Simulation summary

Crystal & Space group & Case & Method & Remark & Result \\
\hline
B/P co-doped amorphous silica (3 B and 2 P per 14 Si, Si28B6P4O75 supercell) & - & reaction P-O + CH3OH → P-OCH3 + H-O of one molecule with one P-O bond, at a representative 1.59 Å P–O bond, attacked P coordinated by 4 O, leaving O by 1 P and 1 Si, P–O–Si angle 129° & r²SCAN+rVV10 & this method missed its lab check on reaction energies; the glass is a bond-switching model & reaction free energy (25 °C, 1 bar of each gas) 0.59 eV; reaction free energy (400 °C, 1 bar of each gas) 1.28 eV; reaction free energy (900 °C, 1 bar of each gas) 2.13 eV \\
reaction SiN(CH3)2* → N(CH3)2* + Si* on Ru/Si-terminated CsCl-type RuSi(110) precovered with 6.2 C per nm² & - & surface cell area 0.97 nm² & RPBE//rev-vdW-DF2 & the saddle has no imaginary mode on a rigid slab; the surface itself rearranges; the layer rearranges into a higher form than its reference, and a lower one may exist; may include a further rebuilding of the surface; the barrier may be too low, as DFT didn't follow the whole path; the saddle is mainly another motion than the bond's breaking & TS energy shift, covered minus clean surface, gas-referenced 0.11 eV \\
HfSiO4 & I41/amd & B on Si's site next to Si on Hf's site, charge 0, spin 1/2, about C1 symmetry, nucleus: Si with 4 O at 1.59 to 1.66 Å, 3.13 Å from the atom with the most spin & DD-PBE0 on HSE06 geometries & a lower, rearranged state exists & spin density integrated over the atom's Voronoi cell 0.005 electrons \\
N on O's site in amorphous In-Ga-Zn oxide (In:Ga:Zn = 2:2:1) & - & at an O site originally bonded to Ga at 1.86 Å, Ga at 1.92 Å, In at 2.17 Å & r2SCAN & a learned potential made the glass; not checked against measurements, and a related check on crystals missed; one site in one model & transition level (1+/1−) above E_v 0.68 eV \\
Al & Fm-3m & randomly placed Cu atoms on Al sites, 5.8 per 100 lattice sites & PBEsol & - & DOS at E_F 0.37 states/(eV atom) \\
rearranged amorphous Si3N4 with NH2 and NH groups & - & one impact of a neutral 5 eV O atom, incidence along the surface normal, lateral distance 1.12 Å to the N atom 4.2 Å below the top and 0.41 Å to the Si atom 5.2 Å below the top, slab temperature 0 K, at peak projectile force & r²SCAN+rVV10 on r²SCAN geometries & not checked against measurements; one trajectory, not a mean; a learned potential made the glass & PE vs. resting slab + distant projectile 0.76 eV \\
Al3Ir & No. 194 & unsupported nanowire of diameter 0.46 nm with its axis along [10-10], made, wire stoichiometry Al6Ir2, 8 atoms in the 1D unit cell, temperature 300 K, axial current flow & r2SCAN & not checked against measurements; partly reconstructed from the ideal cut; magnetic here, unlike the bulk, perhaps spuriously; very sensitive to the Fermi level & Sharvin conductance 1.11 G₀; ballistic conductance per unit area 0.523 ×10¹⁵ S/m²; ballistic G/A as a fraction of the bulk value 2.23; σ/σ_bulk (same constant τ) 3.20; ratio of majority-spin to total ballistic conductance 54 % \\
amorphous In-Ga-O with In:Ga = 1:2 & - & O atom (bonded to 2 In and 1 Ga; 3.88 Å from the defect) at an O vacancy holding one H (charge -1; as H on metal; the missing O was bonded to 3 Ga; nearest metals Ga at 1.6 Å, In at 2.2 Å, Ga at 2.3 Å, Ga at 2.9 Å and Ga at 3.4 Å) & r2SCAN & such values missed their lab check; a learned potential made the glass; metals trap two of the electrons, and in HSE06 such forms are almost never as stable as charge +1 & ¹⁷O NMR quadrupolar coupling parameter C_Q 5.95 MHz; EFG asymmetry parameter η 0.17 \\
HfO2 & Pca21 & La on Hf's site next to interstitial H, charge -1, spin 1/2, about C1 symmetry, nucleus: O with 1 H at 1.61 Å, 2 Hf at 2.03 to 2.09 Å and 1 La at 2.26 Å, 1.61 Å from the atom with the most spin & DD-PBE0 on HSE06 geometries & this charge is never the stable one; the electron may be partly the host's own & Fermi contact hyperfine coupling a_iso of ¹⁷O -93.6 MHz; uniaxial hyperfine constant b of the oxygen-17 nucleus (A∥ = a + 2b) -41.8 MHz; ¹⁷O C_Q -3.86 MHz; spin density integrated over the atom's Voronoi cell 0.251 electrons \\
alpha-Al2O3 & - & carbon incorporated on the oxygen sublattice, spin magnetic moments of 1 and 0 μB in charge states +5 and +4, respectively, metastable in charge state +4 & HSE06 & it has rearranged away from the named sites; one charge is never the lowest (negative U); the same atoms are lower as another defect; an unsure charge correction; such energies were too low in their lab check & vertical photoluminescence energy for electron capture at charge +5 5.15 eV; vertical excitation energy from the VBM to the defect level, initial charge state +5 2.96 eV \\
TiSi2 & No. 63 & migration of the sulfur interstitial, path involves Si kick-out, forming S_Si & PBEsol on rescaled r²SCAN geometries & not checked against measurements; an unconverged hop may be higher & activation energy for migration in the (010) plane neglecting zero-point energy 0.96 eV; energy barrier to diffusion parallel to the (010) plane with zero-point vibrational energy from r2SCAN 0.93 eV \\
monoclinic ZrO2 & No. 14 & complex of chlorine incorporated on the oxygen sublattice and an oxygen vacancy, charge 0, spin 1/2, on the O site with 3 Zr at a mean 2.09 Å and the O site with 3 Zr at a mean 2.09 Å, about C1 symmetry, nucleus: Zr with 7 O at 2.07 to 2.27 Å, 3.09 Å from the atom with the most spin & r²SCAN on HSE06 geometries & - & spin density integrated over the atom's Voronoi cell 0.180 electrons \\
SiO2 on Si0.75Ge0.25(001) coherently strained to Si & - & Si dangling bond (backed by two Si and one Ge, a centre of the Pb family) near the interface, 0.9 Å into the Si0.75Ge0.25 from interface 1, total charge +1, reaction: Si-H → bare Si + H on a nearby anion & r2SCAN & one path at one site in one model; the same calculation in HSE06 missed its lab check & final-state energy relative to the neutral passivated site and a hole at the Si0.75Ge0.25 valence-band maximum 2.13 eV \\
TaN & No. 189 & bromine trapped by the nitrogen vacancy, Br adjacent to 5 Ta and 6 N & r²SCAN+rVV10 on rescaled r²SCAN geometries & not checked against measurements; the small cell strains the interstitial, raising its energy & E_b of interstitial Br to the vacancy (no ZPE, E_b > 0 for attraction) 3.62 eV; trapping energy of interstitial bromine at the vacancy (positive if trapping is favourable, including r2SCAN zero-point energy) 3.62 eV \\
amorphous In-Zn-O with In:Zn = 2:1 & - & In atom (bonded to 5 O; 3.05 Å from the defect) at interstitial H (charge -1; as H on metal; nearest metals In at 1.9 Å, In at 2.0 Å, Zn at 2.9 Å, In at 3.1 Å and In at 3.1 Å) & LAK on r²SCAN geometries & such values missed their lab check, which had only other elements; a learned potential made the glass; usually not the lowest form at this charge & nuclear quadrupole interaction constant C_Q(¹¹⁵In) 197 MHz \\
In vacancy in the interfacial region of pseudomorphic In0.5Ga0.5As on InP(001) & - & 8.1 Å into the In0.5Ga0.5As from interface 1, site bonded to 4 As & HISS & one site in one model; one charge is only metastable; the defect moves or rebonds away from this site; not converged with the cell's size; the same calculation in HSE06 missed its lab check & energy of the +1/0 transition level relative to the valence-band edge of In0.5Ga0.5As 1.03 eV \\
substitutionally Sb-doped MgZnO2 (Pmc21, 6.25% of Mg sites, 1.3×10²¹ cm⁻³) & - & ordered alloy, periodic array of neutral dopants, at the undoped r2SCAN lattice, site symmetry m & r2SCAN & the same calculation in HSE06 missed its lab check; another form is close in energy, and other methods may prefer it & change in optical m* on switching on spin-orbit coupling for the pristine host in the rigid-band approximation (RBA) at the same n-type carrier density 0.0 % \\
the reaction Hf(HCl)CpNCl2* → HfCpNCl2* + HCl* on Hf/N-terminated HfN(100) & - & - & harmonic transition-state theory on rev-vdW-DF2 & this method missed its lab check on barriers; an adsorbate's ring lies on the surface, and has nearly left its metal; freeing the products takes more than this barrier; only an estimate, as no saddle converged; a reactant or product has no intact minimum & log10(k_1/s⁻¹), forward step, T = 200 °C 10.5; log10(k_1/s⁻¹), forward step, T = 300 °C 10.8; log10(k_1/s⁻¹), forward step, T = 400 °C 11.0 \\
reaction Ru(chd)(CO)3* → Ru(chd)(CO)2* + CO* on Ru(10-15) precovered with 1.2 chd per nm² & - & 1.69 nm² cell, chd: 1,3-cyclohexadiene & harmonic transition-state theory on RPBE//rev-vdW-DF2 & may be too fast, as any rise to the separated fragments isn't counted & log10 of the probability of reaction per impinging gas molecule at 300 °C, provided the layer does not block it -3.5 \\
bare wurtzite ZnO(10-10) & - & band of the Mo-O stretch of O bonded to Mo and Zn (one mode per cell) at the reacting site after the step MoO2Cl2 → MoO2Cl* + Cl*, 1.3 nm² cell & r²SCAN+rVV10 & the product may have lower forms & d_avg of the bonds involved in the stretching mode 1.748 angstrom; bond-parallel Cartesian force constant k_∥ between the two bonded atoms 34.7 eV/Å² \\
HfC & No. 225 & lithium incorporated on the hafnium sublattice, element-rich limits at μ_i = μ_i(pure element) or where a vacancy formation energy reaches zero, other compounds neglected & r2SCAN & not checked against measurements & dissolution energy of Li from bulk Li (Hf-rich) 5.47 eV; dissolution energy of Li from bulk Li (C-rich) 4.02 eV \\
GaN & - & iridium in an interstitial position, charge +2, spin 1/2, about Cs symmetry, nucleus: Ga with 3 N at 1.86 to 2.08 Å and 1 Ir at 2.33 Å, 2.33 Å from the atom with the most spin, mean of 2 alike & HSE06 & this charge is never the stable one; the isotropic part lacks core polarization & ⁶⁹Ga A-tensor eigenvalue of least magnitude -11.1 MHz; ⁶⁹Ga principal hyperfine coupling constant (second largest in magnitude) -15.6 MHz; ⁶⁹Ga principal hyperfine coupling constant (largest in magnitude) -17.4 MHz \\
one Cs atom on free-standing monolayer 1H-MoSe2 with a vacancy of one Mo and three of its Se neighbours (cut from the upper face) & - & - & HSE06+rVV10 on r²SCAN+rVV10 geometries & the same calculation in r2SCAN+rVV10 missed its lab check & E_bind at the most favourable binding site, free-atom reference, positive when bound 3.11 eV; energy of the transition state for crossing the sheet, with the free atom as zero 0.55 eV; energy of the most strongly bound site measured from the adatom state on the pristine sheet -1.29 eV; energy at the through-sheet saddle point with respect to an adatom on the defect-free sheet 2.37 eV \\
amorphous In-Zn oxide (In:Zn = 1:5) & - & O atom (bonded to 4 Zn; 3.26 Å from the defect) at an O vacancy (charge 0; the missing O was bonded to 2 In and 2 Zn; nearest metals In at 1.2 Å, Zn at 2.0 Å, In at 2.5 Å, Zn at 2.7 Å and Zn at 3.6 Å) & HSE06 on r²SCAN geometries & such values missed their lab check; a learned potential made the glass & ¹⁷O NMR quadrupolar coupling parameter C_Q 1.79 MHz \\
Ta4N5 & No. 87 & migration of the tungsten interstitial & RPBE on r²SCAN geometries & not checked against measurements & E_m along [001] 4.60 eV; upper bound on the migration barrier for three-dimensional diffusion 4.63 eV; highest saddle-point energy along the W diffusion path relative to bulk W 7.59 eV \\
gaseous Mo(NtBu)(OH) & - & name: (tert-butylimido)(hydroxo)molybdenum & binary-encounter-Bethe (BEB) theory on G0W0 levels//ωB97X-D3(BJ) & not checked against measurements & total ionisation cross section σ_ion for 8 eV electrons 0.0432 Å²; total ionisation cross section σ_ion for 10 eV electrons 0.630 Å²; total ionisation cross section σ_ion for 12 eV electrons 1.66 Å²; total ionisation cross section σ_ion for 15 eV electrons 4.23 Å²; total ionisation cross section σ_ion for 20 eV electrons 9.14 Å²; total ionisation cross section σ_ion for 30 eV electrons 15.8 Å² \\
Si(100)-(2×1), with one H on each dimer atom & - & O atom (in NO; bonded to N) of reacted NO (inserted into a surface Si-Si bond), coverage 0.85 per nm² & HSE06 ΔSCF on r²SCAN+rVV10 geometries & its lab check passed, but had no case like this; other products may be lower; less sure, as electrons probably drifted into a level that the hole pulls down; about the mean of a spin-split line & O 1s BE (vs. E_vac of the adsorbate-free surface, one-point calibration to experiment) 534.96 eV \\
amorphous Ga-Zn oxide (Ga:Zn = 1:2) & - & O atom (bonded to 1 Ga and 2 Zn; 3.75 Å from the defect) at an O vacancy holding one H (charge +1; as H on metal; the missing O was bonded to 1 Ga and 2 Zn; nearest metals Ga at 1.8 Å, Zn at 1.9 Å, Zn at 2.6 Å, Zn at 3.4 Å and Ga at 3.4 Å) & r2SCAN & such values missed their lab check; a learned potential made the glass & ¹⁷O NMR quadrupolar coupling parameter C_Q 4.86 MHz; EFG asymmetry parameter η 0.39 \\
ordered Hf0.5Zr0.5O2 & No. 7 & complex of nitrogen incorporated on the oxygen sublattice and silicon incorporated on the hafnium sublattice, polar o-phase, alternating Hf/Zr (001) layers, q = +2, 4-coordinate O site, defect point group C1 & r2SCAN & - & length of the defect's N-O bond 1.371 angstrom; mean separation of the defect's silicon atom from 3 neighbouring oxygen atoms 1.649 angstrom; total spin magnetic moment 1 Bohr magnetons \\
MgO & - & complex of boron incorporated on the magnesium sublattice and scandium incorporated on the magnesium sublattice, charge +2, Cs symmetry, local vibrational mode: the highest of 4 & HSE06 at r²SCAN's lattice & its lab check passed, but had no case like this & harmonic wavenumber 1184 cm-1 \\
rhombohedral BaTiO3 & R3m & Ni on Ba's site & DD-RSH-CAM & this method missed its lab check & upper limit of the stable charge-state range 2 e \\
elementary step Ir(acac)3* → Ir(CH3C(O)CC(CH3)O)(acac)2* + H* on Ir(111) with 3.1 C2H5 nm⁻² preadsorbed & - & 1.61 nm² cell, acac: acetylacetonate & harmonic transition-state theory on rev-vdW-DF2 & this method missed its lab check on clean surfaces' barriers; the barrier may be too high, as the path starts above the reactants' lowest state; any barrier to entering the layer is left out; may be too fast, as any rise to the separated fragments isn't counted & log10 of the probability of reaction per impinging gas molecule at 300 °C, provided the layer does not block it -3.9 \\